{"formula": "glassy Ga₂O₃", "case": "Ga atom (bonded to 4 O at 1.82 to 1.88 Å) (the highest in coupling of 3 such), quenched structure 4, no defects", "xc": "DFT (r2SCAN)", "remark": "such values missed their lab check; a learned potential made the glass", "⁷¹Ga quadrupole coupling constant (C_Q) [MHz]": 14.0, "EFG tensor asymmetry": 0.49}
{"formula": "Si(110), with one H on each top Si atom", "case": "etch step (*Si)(*SiH)SiF2 → the surface without it + SiF2(g) (SiF2 leaving; once the site has reacted with 1 HF), 1.25 nm² cell", "xc": "RPBE//r2SCAN+rVV10", "remark": "r2SCAN+rVV10 missed its lab check on barriers", "reaction barrier height [eV]": 1.90, "reverse barrier from the adsorbed products [eV]": 0.91}
{"formula": "V_O near the SiO₂/4H-SiC(11̄00) interface", "case": "at a depth of 4.6 Å in amorphous SiO₂ from interface 2, 2-fold coordinated by Si", "xc": "hybrid DFT (HSE06)", "remark": "one site in one model; this method missed its lab check", "29Si isotropic hyperfine interaction at the main spin-bearing atom, charge state +1 [MHz]": -1246.1}
{"formula": "neutral S atom interacting with a neutral Hg atom in vacuum", "case": "lowest-energy spin-unrestricted solution found", "xc": "scalar-relativistic CCSD(T)", "remark": "unlike r2SCAN's", "number of unpaired electrons (nα − nβ) at r = 2.4 Å": 0.00}
{"formula": "H-terminated Si₀.₅Ge₀.₅(100)-(2×1) surface with one H per dimer atom", "case": "etch step (*Si)SiF3 + HF(g) → *SiH + SiF4(g) (HF breaking the last Si-Si back bond; once the site has reacted with 2 HF), initial bonded neighbors of one Si at the site: F 1.58 Å, F 1.59 Å, F 1.59 Å, Si 2.33 Å, 1.22 nm² slab cell", "xc": "HSE06-D3(BJ)//r2SCAN+rVV10", "remark": "r2SCAN+rVV10 missed its lab check on barriers; one random arrangement of the alloy", "reaction barrier with respect to the adsorbed reactant [eV]": 1.67, "energy of the transition state relative to the isolated reactants [eV]": 1.43, "reverse barrier from the adsorbed products [eV]": 3.06}
{"formula": "(101) surface of α-cristobalite SiO₂ with a single-silanol density of 4.9 nm⁻²", "case": "C atom (in C8H26N4Zr; bonded to 3 H and N; one of 8 alike) of reacted Zr(NMe2)4 (turned into C8H26N4Zr (with H2 from the slab, on O)), adsorbate coverage of 0.61 per nm²", "xc": "r2SCAN+rVV10", "remark": "other products may be lower", "C-H bond length (min) [angstrom]": 1.09, "maximum C–H bond length [angstrom]": 1.10, "r(C-N) [angstrom]": 1.45, "perpendicular height above the outermost heavy atom of the adsorbate-free substrate [angstrom]": 2.8}
{"formula": "gas-phase dissociation MgCl(NHMe)⁺ → Mg(NHMe)⁺ + Cl", "xc": "ωB97M-V//ωB97X-D3(BJ)", "remark": "not checked against measurements", "dissociation energy at 0 K [eV]": 3.76}
{"formula": "solid Zn(tmeda)ICl", "case": "crystalline molecular solid, C2/c symmetry, primitive-cell Z = 4", "xc": "rev-vdW-DF2", "mean bond length ⟨d(Zn–Cl)⟩ [angstrom]": 2.240, "mean bond length ⟨d(Zn–I)⟩ [angstrom]": 2.558, "mean bond length ⟨d(Zn–N)⟩ [angstrom]": 2.116, "shortest intermolecular Cl···H distance [angstrom]": 2.63, "intermolecular d_min(H···H) [angstrom]": 2.15, "shortest intermolecular C···H distance [angstrom]": 2.74}
{"formula": "bare Ge(100) in the p(2×2) buckled-dimer reconstruction", "case": "C atom (bonded to 3 H and C; one of 2 alike) of intact adsorbed acetylacetone (enol), adsorbate coverage of 0.78 per nm²", "xc": "r2SCAN ΔSCF on r2SCAN+rVV10 geometries", "EB(C 1s) (adsorbate-free surface E_vac = 0, calibrated to one experimental line) [eV]": 289.50}
{"formula": "amorphous In-Ga-Zn-O (In:Ga:Zn = 1:3:6)", "case": "Zn atom (neighbours O at 1.85, 1.90 and 1.93 Å; nearest metal Ga at 3.18 Å; 2.32 Å from the defect) at an O vacancy (charge +2; the missing O was bonded to 1 In and 2 Zn; nearest metals In at 2.1 Å, Zn at 2.3 Å, Zn at 3.0 Å, Ga at 3.3 Å and Zn at 3.4 Å)", "xc": "DFT (r2SCAN)", "remark": "such values missed their lab check; a learned potential made the glass", "zinc-67 quadrupolar coupling C_Q [MHz]": 56.2, "EFG tensor asymmetry": 0.17}
{"formula": "rutile germanium(IV) oxide", "case": "As substitutional on Ge, charge state +1", "xc": "hybrid DFT (HSE06)", "shortest As–O distance around As (×4) [angstrom]": 1.83, "stretching force constant between arsenic and each of its 4 nearest oxygen atoms [eV/Å²]": 9.1, "As–O distance (5th to 6th nearest O atoms) [angstrom]": 1.86, "bond-stretching force constant k between As and its 5th through 6th closest O atoms [eV/Å²]": 5.3}
{"formula": "Cu₂Al₃", "sg": "P3̄m1, no. 164", "case": "Cu-on-Al antisite defect, Wyckoff position 1a of Al", "xc": "r2SCAN + dilute-defect thermodynamics", "remark": "not checked against measurements", "effective defect formation energy in the stoichiometric compound at low temperature [eV]": 0.30}
{"formula": "porous organosilica glass (SiCOH) with Me/Si = 2/3 (simulation cell: Si₂₇C₁₈O₄₅H₅₄)", "case": "reaction Si-O + HF → Si-F + H-O of one molecule with one Si-O bond, at one 1.63 Å bond picked for a low product, with the attacked Si bonded to 3 O and 1 C, and the leaving O to 2 Si at an angle of 138° to the bond, with the molecule beside it, before it reacts", "xc": "r2SCAN+rVV10", "remark": "the glass is a bond-switching model", "partial charge of the attacked silicon from Bader analysis [e]": 3.15, "Bader charge q(O) of the leaving atom [e]": -1.63, "QTAIM charge of the molecule's F atom [e]": -0.79, "atoms-in-molecules (AIM) net charge of the transferred hydrogen [e]": 0.75}
{"formula": "polar dissociation of an isolated SiF₂(SH) molecule to SiF(SH)⁺ and F⁻ by electron impact", "xc": "ωB97M-V//ωB97X-D3(BJ)", "remark": "not checked against measurements", "Eth (thermochemical, 0 K) [eV]": 10.54}
{"formula": "excess oxygen atom in a-Mo₂C", "case": "in one cell, at the highest saddle of the easiest endless path, with nearby atoms Mo 2.01, Mo 2.09, Mo 2.11, Mo 2.25, C 2.29, Mo 2.48 Å away", "xc": "DFT (r2SCAN)", "remark": "a learned potential made the glass", "O Bader charge [e]": -1.18, "approximate V̄_O per atom [Å3]": 6.3, "largest displacement of any host atom (here C) [angstrom]": 0.53}
{"formula": "amorphous In-Ga-Zn oxide (In:Ga:Zn = 3:2:1)", "case": "O atom (bonded to 2 In, 1 Ga and 1 Zn; 2.67 Å from the defect) at interstitial H (charge -1; as a hydroxyl; nearest metals In at 2.6 Å, In at 2.7 Å, In at 2.9 Å, In at 2.9 Å and Ga at 3.2 Å)", "xc": "DFT (r2SCAN)", "remark": "not checked against measurements; a learned potential made the glass; it may ionize in a larger cell; metals trap two of the electrons, and in HSE06 such forms are almost never as stable as charge +1; without the cell's charged background, about 0.2 eV higher per unit of positive charge; with the core hole its sign may differ", "initial-state contribution to the O 1s binding energy shift from the average over O atoms in the defect-free film [eV]": 0.09, "defect-induced initial-state shift in the O 1s binding energy of the same atom [eV]": 0.02}